Computed values

Crystal	Space group	System	Functional	Result
lithium zirconium iridium silicide LiZrIrSi	F-43m	on the lattice of LiTiIrSi	hybrid DFT (HSE06)	calculated band gap 2.06 eV
magnesium silicide Mg2Si	Pnma	+1.6% uniaxial strain along [001]	vdW-DF-C09	density of states within about 0.4 eV of the Fermi level 0.232 states/eV per atom